When DyBr₂Cl (C2/m, monoclinic) is calculated with hybrid DFT (HSE06) (remark: 4f levels left out), the theoretical direct gap E_g^dir is 5.01 eV and the theoretical band gap including spin-orbit coupling is 4.90 eV.